Computed values

hydroxyl-covered (0001) face of alpha-Al$_{2}$O$_{3}$ bearing 15.3 bridged OH groups per square nanometre, C atom (in a molecule with no bond to the surface; bonded to H, C and N; one of 2 alike) of intact adsorbed 1,3-dimethylimidazol-2-ylidene, coverage 0.73 per nm² by r2SCAN+rVV10 → carbon–hydrogen bond length 1.08 Å, bond length d(C-C) 1.36 Å, carbon–nitrogen bond length 1.38 Å, vertical distance above the highest heavy atom of the adsorbate-free surface 4.9 Å
bare GaAs(110), C atom (bonded to 3 H and N; one of 8 alike) of intact adsorbed Hf(NMe2)4, coverage 0.74 per nm² by r2SCAN+rVV10 → carbon–hydrogen bond length 1.10 Å, carbon–nitrogen bond length 1.45 Å, vertical distance above the highest heavy atom of the adsorbate-free surface 2.9 Å
bare monoclinic HfO2(-111), C atom (bonded to H, C and 2 Co) of intact adsorbed dicobalt hexacarbonyl tert-butylacetylene, coverage 0.76 per nm² by r2SCAN+rVV10 (remark: at best metastable, as a reacted form is lower) → carbon–hydrogen bond length 1.08 Å, bond length d(C-C) 1.34 Å, distance from C to its nearest bonded Co neighbour 1.91 Å, maximum C–Co bond length 2.02 Å, vertical distance above the highest heavy atom of the adsorbate-free surface 4.3 Å
bare (111)-oriented copper surface, C atom (in C2H6N; bonded to 3 H and N; one of 4 alike) of the adsorbed product of the step Ti(NMe2)3* → Ti(NMe2)2* + NMe2* (earlier: Ti(NMe2)4 dissociates at its bond to NMe2), coverage 1.14 per nm² by r2SCAN+rVV10 (remark: the product may have lower forms) → carbon–hydrogen bond length 1.10 Å, carbon–nitrogen bond length 1.46 Å, vertical distance above the highest heavy atom of the adsorbate-free surface 2.7 Å
unfunctionalized (10$\bar{1}$0) face of ZnO in the wurtzite structure, C atom (bonded to H and 2 O, and to O of the surface) of intact adsorbed HCOOH, coverage 0.75 per nm² by r2SCAN+rVV10 (remark: at best metastable, as a reacted form is lower) → carbon–hydrogen bond length 1.10 Å, distance from C to its nearest bonded O neighbour 1.31 Å, maximum C–O bond length 1.46 Å, bond length between adsorbate C and surface O 1.47 Å, vertical distance above the highest heavy atom of the adsorbate-free surface 1.2 Å
Ru(0001) with one hcp-bound O atom per four top-layer Ru atoms (2×2 periodicity), C atom (bonded to H, 2 C and Pt) of intact adsorbed Pt(MeCp)Me3, coverage 0.99 per nm² by r2SCAN+rVV10 (remark: partly dissociated, with a bond stretched by over 18%) → carbon–hydrogen bond length 1.09 Å, shortest C–C bond 1.45 Å, d$_{max}$(C–C) 1.49 Å, carbon–platinum bond length 2.22 Å, vertical distance above the highest heavy atom of the adsorbate-free surface 2.0 Å
clean RuAl(110) surface, C atom (bonded to H, 2 C and Ru; C-C 1.42 to 1.43 Å, C-Ru 2.30 Å; one of 5 alike) of intact adsorbed RuCp2, coverage 1.00 per nm² by r2SCAN+rVV10 (remark: partly dissociated, with a bond stretched by over 18%; at best metastable, as a reacted form is lower) → carbon–hydrogen bond length 1.08 Å, vertical distance above the highest heavy atom of the adsorbate-free surface 3.2 Å
bare 4H-SiC(11-20), surface C atom (bonded to H and 3 Si; level with the adsorbate-free surface's top heavy atom) beside reacted MeOH (split into CH3O (on Si) and H (on C)), coverage 0.93 per nm² by r2SCAN+rVV10 (remark: other products may be lower) → carbon–hydrogen bond length 1.09 Å, distance from C to its nearest bonded Si neighbour 1.82 Å, maximum C–Si bond length 1.98 Å
surface-hydroxylated m-ZrO$_{2}$($\bar{1}$11) (4.5 OH_br/nm²), C atom (bonded to H, N and 2 C; C-N 1.48 Å, C-C 1.53 to 1.54 Å) of intact adsorbed SiH3(NiPr2), coverage 0.75 per nm² by r2SCAN+rVV10 (remark: a bond of the surface opens) → carbon–hydrogen bond length 1.09 Å, vertical distance above the highest heavy atom of the adsorbate-free surface 2.9 Å
TiO$_{2}$(001) (anatase, hydroxylated, terminal OH at 4.7 nm⁻²), C atom (in C2H5O; bonded to 3 H and C) of the adsorbed product of the step OH* + EtOH → OEt* + H2O, coverage 0.78 per nm² by r2SCAN+rVV10 (remark: the real surface's full reconstruction is left out; the product may have lower forms) → carbon–hydrogen bond length 1.09 Å, bond length d(C-C) 1.51 Å, vertical distance above the highest heavy atom of the adsorbate-free surface 1.7 Å
H-terminated Ge(100)-(2×1) (one H per dimer atom), C atom (in C4H10AlO; bonded to 3 H and Al) of the adsorbed product of the step Ge-H* + AlMe2(OiPr) → Ge-AlMe(OiPr)* + CH4, coverage 0.78 per nm² by r2SCAN+rVV10 (remark: the product may have lower forms) → carbon–hydrogen bond length 1.09 Å, carbon–aluminum bond length 1.94 Å, vertical distance above the highest heavy atom of the adsorbate-free surface 2.8 Å
H/Si$_{0.5}$Ge$_{0.5}$(100)-(2×1) with two H per dimer, one on each atom, C atom (in C9H21O3Ti; bonded to H, O and 2 C; one of 3 alike) of the adsorbed product of the step Si-H* + Ti(OiPr)4 → Si-Ti(OiPr)3* + iPrOH, coverage 0.82 per nm² by r2SCAN+rVV10 (remark: one random arrangement of the alloy; the product may have lower forms) → carbon–hydrogen bond length 1.10 Å, carbon–oxygen bond length 1.42 Å, bond length d(C-C) 1.52 Å, vertical distance above the highest heavy atom of the adsorbate-free surface 3.4 Å
hydroxylated rutile SnO$_{2}$(110) slab, 4.7 terminal OH and 4.7 μ-OH per nm², C atom (in C2H6GaO; bonded to 2 H, C and Ga) of the adsorbed product of the step O-GaEt2* + H2O → O-GaEt(OH)* + C2H6 (earlier: GaEt3 binds at O-H and loses Et as C2H6), coverage 0.78 per nm² by r2SCAN+rVV10 (remark: the product may have lower forms) → carbon–hydrogen bond length 1.09 Å, bond length d(C-C) 1.53 Å, carbon–gallium bond length 1.95 Å, vertical distance above the highest heavy atom of the adsorbate-free surface 2.2 Å
amorphous SiO$_{2}$ with 4.1 OH groups/nm², C atom (in CH4Si; bonded to 3 H and Si) of the adsorbed product of the step O-H* + O-SiH2Me* → (O)2SiHMe* + H2 (earlier: SiH3Me binds at O-H and loses H as H2), coverage 0.69 per nm² by r2SCAN+rVV10 (remark: one small patch, and a learned potential made the glass; the surface is metastable, as it has a lower form; the product may have lower forms) → carbon–hydrogen bond length 1.09 Å, carbon–silicon bond length 1.84 Å, vertical distance above the highest heavy atom of the adsorbate-free surface 2.0 Å
bare β-Si3N4(0001), C atom (bonded to H, 2 C and Pt; one of 2 alike) of intact adsorbed Pt(MeCp)Me3, coverage 0.67 per nm² by r2SCAN+rVV10 (remark: the surface is metastable, as it has a lower form; partly dissociated, with a bond stretched by over 18%; at best metastable, as a reacted form is lower) → carbon–hydrogen bond length 1.08 Å, shortest C–C bond 1.37 Å, d$_{max}$(C–C) 1.49 Å, carbon–platinum bond length 2.51 Å, vertical distance above the highest heavy atom of the adsorbate-free surface 2.0 Å
β-Ga$_{2}$O$_{3}$ (010) surface without adsorbates, C atom (in C6H16NSi; bonded to 3 H and C; one of 4 alike) of reacted SiH3(NiPr2) (split into C6H16NSi (on Ga and O) and H (on Ga)), coverage 0.73 per nm² by r2SCAN+rVV10 (remark: the surface is metastable, as it has a lower form; other products may be lower) → carbon–hydrogen bond length 1.09 Å, bond length d(C-C) 1.53 Å, vertical distance above the highest heavy atom of the adsorbate-free surface 4.1 Å
O-covered Ir(111) (0.25 ML, fcc sites, 2×2), C atom (bonded to 3 H and C) of intact adsorbed EtCOOH, coverage 0.98 per nm² by r2SCAN+rVV10 (remark: at best metastable, as a reacted form is lower) → carbon–hydrogen bond length 1.09 Å, bond length d(C-C) 1.52 Å, vertical distance above the highest heavy atom of the adsorbate-free surface 3.0 Å
clean TiN(100) surface, C atom (bonded to 2 H and 2 F) of intact adsorbed CH2F2, coverage 0.86 per nm² by r2SCAN+rVV10 → carbon–hydrogen bond length 1.09 Å, carbon–fluorine bond length 1.37 Å, vertical distance above the highest heavy atom of the adsorbate-free surface 2.9 Å
bare (0001)-oriented cobalt surface, C atom (bonded to H and 2 C, and to Co of the surface; one of 2 alike) of intact adsorbed Mo(C6H6)2, coverage 1.19 per nm² by r2SCAN+rVV10 (remark: partly dissociated, with a bond stretched by over 18%) → carbon–hydrogen bond length 1.09 Å, bond length d(C-C) 1.46 Å, bond length between adsorbate C and surface Co 2.06 Å, vertical distance above the highest heavy atom of the adsorbate-free surface 2.3 Å
(111) facet of Y$_{2}$O$_{3}$ in the bixbyite structure, hydroxylated to 3.1 bridging OH per nm², C atom (in C2H6In; bonded to 3 H and In; C-In 2.17 Å) of the adsorbed product of the step O-H* + InMe3 → O-InMe2* + CH4, coverage 0.52 per nm² by r2SCAN+rVV10 (remark: the product may have lower forms) → carbon–hydrogen bond length 1.09 Å, vertical distance above the highest heavy atom of the adsorbate-free surface 2.2 Å
bare Ta(110), C atom (in C2H5Ga; bonded to 3 H and C) of reacted GaEt3 (split into C2H5Ga (on Ta), C2H5 (on Ta), C2H4 (on Ta) and H (on Ta)), coverage 0.81 per nm² by r2SCAN+rVV10 (remark: other products may be lower) → carbon–hydrogen bond length 1.09 Å, bond length d(C-C) 1.53 Å, vertical distance above the highest heavy atom of the adsorbate-free surface 4.5 Å
bare (111)-oriented platinum surface, C atom (in CH3Ga; bonded to 3 H and Ga) of reacted GaMe3 (split into CH3Ga (on Pt) and 2 × CH3 (on Pt)), coverage 0.94 per nm² by r2SCAN+rVV10 (remark: other products may be lower) → carbon–hydrogen bond length 1.09 Å, carbon–gallium bond length 1.94 Å, vertical distance above the highest heavy atom of the adsorbate-free surface 3.8 Å
bare C54-phase TiSi$_{2}$(001), C atom (bonded to 3 H and C; one of 6 alike) of intact adsorbed SiH2(NHtBu)2, coverage 0.64 per nm² by r2SCAN+rVV10 (remark: the thin slab distorts; the surface is metastable, as it has a lower form; at best metastable, as a reacted form is lower) → carbon–hydrogen bond length 1.09 Å, bond length d(C-C) 1.52 Å, vertical distance above the highest heavy atom of the adsorbate-free surface 3.5 Å
bare W(110), C atom (bonded to H and 2 C, and to 3 W of the surface) of intact adsorbed ZrCp(NMe2)3, coverage 0.88 per nm² by r2SCAN+rVV10 (remark: partly dissociated, with a bond stretched by over 18%) → carbon–hydrogen bond length 1.11 Å, shortest C–C bond 1.49 Å, d$_{max}$(C–C) 1.52 Å, smallest r(C–W) to a substrate atom 2.39 Å, longest C–W(surf) bond length 2.60 Å, vertical distance above the highest heavy atom of the adsorbate-free surface 1.8 Å